When a Ga atom (bonded to 4 O; to 5 O without the defect; 2.27 Å from the defect) at an O vacancy holding one H (charge -1; as H on metal; the missing O was bonded to 2 Ga and 2 Zn; nearest metals Zn at 1.3 Å, Zn at 1.6 Å, Ga at 2.3 Å, In at 2.8 Å and Ga at 3.2 Å) in amorphous InGaZnO4 (cooled at 3 K/ps) is calculated with LAK on r2SCAN geometries (remark: such values missed their lab check; a learned potential made the glass; it may ionize in a larger cell; metals trap two of the electrons, and in HSE06 such forms are almost never as stable as charge +1), the NQCC C_Q for Ga-71 is 19.8 MHz.